Computed values

| Compound | System | Functional | Remark | Result |
|---|---|---|---|---|
| amorphous SiO2 with 4.1 OH per nm² | etch step (*O)3Si(OH) + HCl(g) → (*O)2SiCl(OH) + *OH (HCl breaking the Si-O back bond), at a site where one Si atom starts bonded to O at 1.59, O at 1.61, O at 1.64, O at 1.65 Å, 1.45 nm² cell | transition-state theory on HSE06-D3(BJ)//r²SCAN+rVV10 | r2SCAN+rVV10 missed its lab check on barriers; one patch of a glass that a learned potential made; one site of one small amorphous model; the surface is metastable, as it has a lower form | common logarithm of the reaction frequency per free site in s⁻¹ at 25 °C, gas supplied at 1 Torr -12.1; common logarithm of the reaction frequency per free site in s⁻¹ at 250 °C, gas supplied at 1 Torr -6.0; common logarithm of the reaction frequency per free site in s⁻¹ at 600 °C, gas supplied at 1 Torr -2.7; log10 k (k in s⁻¹) at 25 °C, starting from the adsorbed state -9.8; log10 k (k in s⁻¹) at 250 °C, starting from the adsorbed state -0.4; log10 k (k in s⁻¹) at 600 °C, starting from the adsorbed state 4.6 |
| clean Si(001)-(2×1) | reaction SiH4(g) → SiH3* + H* (dissociative adsorption) at neighbouring atoms of two dimers in one row (bare Si and bare Si), periodic surface cell, 2.36 nm² | transition-state theory on r²SCAN+rVV10 | this method missed its lab check on barriers; a state with two lone dangling bonds may have a lower, spin-polarized form | log10 of the number of barrier crossings per second per free site from the gas at 1 Torr, 400 °C 2.8; log10 of the number of barrier crossings per second per free site from the gas at 1 Torr, 600 °C 2.9; log10 of the number of barrier crossings per second per free site from the gas at 1 Torr, 800 °C 3.0; log10 of the number of barrier crossings per second per free site from the gas at 1 Torr, 1000 °C 3.1; log10 k (s⁻¹) for barrier crossing from the adsorbed state, 400 °C 9.6; log10 k (s⁻¹) for barrier crossing from the adsorbed state, 600 °C 10.2 |
| clean Si(001)-2×1 | reaction SbH3(g) → SbH2* + H* (dissociative adsorption; SbH2 goes to the Si atom and H to the Ge atom) at the two atoms of one dimer (bare Si and bare Ge), 2.36 nm² cell | transition-state theory on rev-vdW-DF2//r²SCAN+rVV10 | r2SCAN+rVV10 missed its lab check on barriers; a lower path may exist | log10 of the number of barrier crossings per second per free site from the gas at 1 Torr, 400 °C 3.7; log10 of the number of barrier crossings per second per free site from the gas at 1 Torr, 600 °C 3.4; log10 of the number of barrier crossings per second per free site from the gas at 1 Torr, 800 °C 3.3; log10 of the number of barrier crossings per second per free site from the gas at 1 Torr, 1000 °C 3.2; log10 k (s⁻¹) for barrier crossing from the adsorbed state, 400 °C 8.1; log10 k (s⁻¹) for barrier crossing from the adsorbed state, 600 °C 9.1 |
| 4H-SiC (0001) surface with all dangling bonds capped by H | reaction AlCH3(g) + H* → AlH(CH3)* (insertion in a surface bond) at a surface Si atom, periodic surface cell, 0.98 nm² | transition-state theory on ωB97M-V//r²SCAN+rVV10 | not checked against measurements | log10 of the number of barrier crossings per second per free site from the gas at 1 Torr, 1100 °C 0.6; log10 of the number of barrier crossings per second per free site from the gas at 1 Torr, 1350 °C 1.0; log10 of the number of barrier crossings per second per free site from the gas at 1 Torr, 1600 °C 1.3 |
| (0001) surface of β-Si3N4 terminated by NH2 (6.0 nm⁻²) and NH (6.0 nm⁻²) | etch step (*N)2(*NH)Si(SH) + H2O(g) → (*N)2Si(OH)(SH)···*NH2 (H2O adding across the Si-N back bond (to *NH)), supercell cross-section 1.50 nm² | transition-state theory on RPBE//r²SCAN+rVV10 | r2SCAN+rVV10 missed its lab check on barriers | decadic logarithm of the barrier-crossing frequency per vacant site in s⁻¹ from the gas at 1 Torr and 25 °C -33.0; decadic logarithm of the barrier-crossing frequency per vacant site in s⁻¹ from the gas at 1 Torr and 250 °C -18.1; decadic logarithm of the barrier-crossing frequency per vacant site in s⁻¹ from the gas at 1 Torr and 600 °C -10.2 |